When Sn₂MoO₆ in P321, #150 is calculated with r²SCAN+U, the energy separation to the next valence band of the same spin is 0.00 eV. When V3Sb(PO4)4 in Pm is calculated with r²SCAN+U, the asymptotic Curie temperature is 25 K. When Rb₂Ce₂NpS₆ in C2/m, #12 is calculated with r²SCAN+rVV10, the electron effective mass is 22.00 m_e. We ran r2SCAN on MgCo₂Ga in P4/mmm, #123 and found that its per-atom electron population of the occupied Co(3d) states is 8.0, its EF-referenced center of mass of the occupied Co 3d partial DOS is -1.70 eV, its per-atom electron population of the occupied Ga(4s) states is 1.3, its EF-referenced center of mass of the occupied Ga 4s partial DOS is -7.02 eV, its per-atom electron population of the occupied Ga(4p) states is 2.8 and its EF-referenced center of mass of the occupied Ga 4p partial DOS is -3.41 eV.